First-principles data

1. Cd₂HgS₂Te [Imm2]: Stillinger-Weber (force field) incompressibility 55 GPa
2. MgYNO [Pca2₁]: r2SCAN meta-GGA incompressibility 126 GPa
3. Ti3Pt [Cmcm]: HSE06 hybrid DFT (remark: doubtful: it relaxed to a cell whose proportions differ from the given one's by over 8%) incompressibility 148 GPa
4. Ag2SnTiTe4 [Fmm2]: PET-OMat-S (machine-learned potential) incompressibility 29 GPa
5. HfIrPd [Cmcm]: r2SCAN meta-GGA incompressibility 209 GPa
6. SrMg₃PbN₄ [Cm]: DFT (PBEsol) incompressibility 91 GPa
7. Pt5AgP [P4/mmm]: PET-OMat-S (machine-learned potential) incompressibility 194 GPa
8. Zr₂V₄TaMoGe₄ [I4mm], on the lattice of Zr2Ti4TaMoGe4: DFT (PBEsol) incompressibility 138 GPa